DFT results

When dissociation of adsorbed Ru(dmpd)2 into adsorbed Ru(CH3C(CH)CHC(CH2)CH3)(dmpd) and adsorbed H on Ru(10-15) carrying 5.9 preadsorbed NH per nm² (1.69 nm² cell, dmpd: 2,4-dimethylpentadienyl) is calculated with optB88-vdW//rev-vdW-DF2 (remark: the same calculation in rev-vdW-DF2 missed its lab check on clean surfaces' barriers; the layer rearranges into a higher form than its reference, and a lower one may exist; the search may have missed a lower arrangement of the layer), the barrier height from the adsorbed reactant to the transition state is 0.40 eV and the ETS − E(gas-phase reactant) is -1.32 eV.

When the reaction MoHCp(CO)3* → MoHCp(CO)2* + CO* on Mo(110) precovered with 11.4 H per nm² (lateral cell area: 1.75 nm²) is calculated with r²SCAN+rVV10//rev-vdW-DF2 (remark: the same calculation in rev-vdW-DF2 missed its lab check on clean surfaces' barriers; it may split as it lands; the saddle has no imaginary mode on a rigid slab; DFT didn't follow the whole path; the saddle is mainly another motion than the bond's breaking), the barrier height from the adsorbed reactant to the transition state is 0.05 eV.